{"formula": "Co–Ta–B metallic glass (59 at.% Co, 11 at.% Ta and 30 at.% B)", "xc": "DFT-r2SCAN", "remark": "a learned potential made the glass", "dens. [g cm⁻³]": 9.80}
{"formula": "a-As–Se (33 at.% As and 67 at.% Se)", "xc": "r2SCAN+rVV10", "remark": "a learned potential made the glass", "dens. [g cm⁻³]": 4.40}
{"formula": "a-SiBaMgON (25.6 at.% Si, 12.1 at.% Ba, 5.6 at.% Mg, 32.3 at.% O and 24.4 at.% N)", "xc": "r2SCAN+rVV10", "remark": "a learned potential made the glass", "dens. [g cm⁻³]": 3.85}
{"formula": "amorphous bismuth aluminum tellurium oxide (Al/(Bi+Al+Te) = 0.4, Te/(Bi+Al+Te) = 0.14)", "xc": "r2SCAN+rVV10", "remark": "a learned potential made the glass", "dens. [g cm⁻³]": 6.43}